Ni5GaSe2, neutral Se-on-Ga antisite in a sheet, 32-atom cell by HSE → calculated occupied-unoccupied gap 0.000 eV
Co2PtNi2, (110) film, about 7 Å thick (on the ordered crystal's own axes), with Al for the outermost Pt by GGA-PBEsol → average nearest-neighbor distance 2.371 Å, out-of-plane distance between the outermost atoms 5.484 Å, distance from a substituent to the closest unsubstituted atom of the slab 2.500 Å